Simulation summary

Ag2Mn2AsS6 in C2/c, #15 by WC (remark: doubtful: the cells may differ in a second way, such as a distortion that only some of them made, so their differences needn't come from the stated change) => net magnetization 0.42 Bohr magnetons per atom